Compound	Space group	System	Method	Result
Pd4Ge	No. 65	-	r2SCAN	lattice parameter along the a axis 4.021 angstrom; lattice parameter b 9.996 angstrom; c lattice constant 3.930 angstrom
In3Al3N4As2	No. 8	-	r2SCAN	lattice parameter along the a axis 13.32 angstrom; lattice parameter b 3.588 angstrom; c lattice constant 8.612 angstrom
TiMo3Se8	No. 187	iodine at the selenium position (ISe) (site 2 of 4), site fraction 1/24	r²SCAN+D3(BJ)	lattice parameter along the a axis 3.350 angstrom; c lattice constant 25.96 angstrom; average nearest-neighbor distance at the 3-coordinate dopant site 2.786 angstrom; relative change in volume per atom 0.993 %
BaYCuS3	Cmcm	Zn substituting for Cu, 1 in 6	r2SCAN	lattice parameter along the a axis 4.011 angstrom; lattice parameter b 13.56 angstrom; c lattice constant 10.27 angstrom; average nearest-neighbor distance at the 4-coordinate dopant site 2.342 angstrom; relative change in volume per atom 0.517 %
kesterite-type Cu2ZnSnS4	-	bismuth at the zinc position (BiZn), site fraction 1/4	r2SCAN	lattice parameter along the a axis 5.480 angstrom; c lattice constant 11.02 angstrom; average nearest-neighbor distance at the 4-coordinate dopant site 2.689 angstrom; relative change in volume per atom 4.370 %
MgZn2O3	No. 156	gallium at the zinc position (GaZn) (site 4 of 4), site fraction 1/16	r2SCAN	lattice parameter along the a axis 3.255 angstrom; c lattice constant 15.54 angstrom; average nearest-neighbor distance at the 4-coordinate dopant site 1.882 angstrom; relative change in volume per atom 0.598 %
SnZnS2	-	copper at the zinc position (CuZn) in a sheet, site fraction 1/8	HSE06	lattice parameter along the a axis 3.825 angstrom; lattice parameter b 10.31 angstrom; separation of the outermost nuclei along the surface normal 3.146 angstrom; average nearest-neighbor distance at the 4-coordinate dopant site 2.401 angstrom; relative change in area per atom -0.216 %
BaGa2B2O7	No. 63	aluminum at the gallium position (AlGa), site fraction 1/4	HSE06	lattice parameter along the a axis 11.76 angstrom; lattice parameter b 8.679 angstrom; c lattice constant 5.808 angstrom; average nearest-neighbor distance at the 4-coordinate dopant site 1.773 angstrom; relative change in volume per atom -1.045 %
Ag4Al3	I4mm	Si substituting for Al (site 1 of 3), 1 in 15	r2SCAN	lattice parameter along the a axis 2.853 angstrom; c lattice constant 28.57 angstrom; average nearest-neighbor distance at the 12-coordinate dopant site 2.861 angstrom; relative change in volume per atom -0.139 %
AlB2-type ZrB2	-	silver at the zirconium position (AgZr), site fraction 1/8	r2SCAN	lattice parameter along the a axis 3.158 angstrom; c lattice constant 3.584 angstrom; average nearest-neighbor distance at the 12-coordinate dopant site 2.591 angstrom; relative change in volume per atom 0.369 %
Y2CI2	R-3m	-	r²SCAN+D3(BJ)	lattice parameter along the a axis 3.857 angstrom; c lattice constant 31.39 angstrom; crystal density 5.464 g/cc; nearest-neighbor distance averaged over all atoms 2.788 angstrom; average distance from C to its 6 nearest neighbors 2.583 angstrom
SnSiGe2	No. 115	-	r2SCAN	lattice parameter along the a axis 4.119 angstrom; c lattice constant 11.70 angstrom
Zr2CoZn	No. 123	indium at the zinc position (InZn), site fraction 1/8	PBEsol	lattice parameter along the a axis 3.214 angstrom; c lattice constant 6.579 angstrom; average nearest-neighbor distance at the 8-coordinate dopant site 2.937 angstrom; relative change in volume per atom 1.583 %
TiPt3Te8	No. 164	antimony at the platinum position (SbPt) (site 1 of 2), site fraction 1/12	r²SCAN+D3(BJ)	lattice parameter along the a axis 3.996 angstrom; c lattice constant 22.75 angstrom; average nearest-neighbor distance at the 6-coordinate dopant site 2.926 angstrom; relative change in volume per atom 2.014 %
H8CdCuO4Cl4	No. 2	sulfur at the oxygen position (SO) (2-fold site), site fraction 1/8	PBEsol	lattice parameter along the a axis 3.946 angstrom; lattice parameter b 7.241 angstrom; c lattice constant 8.620 angstrom; average nearest-neighbor distance at the 2-coordinate dopant site 1.377 angstrom; relative change in volume per atom 5.450 %
Ba3Sr3Ca	P63/m	-	r2SCAN	lattice parameter along the a axis 11.52 angstrom; c lattice constant 7.106 angstrom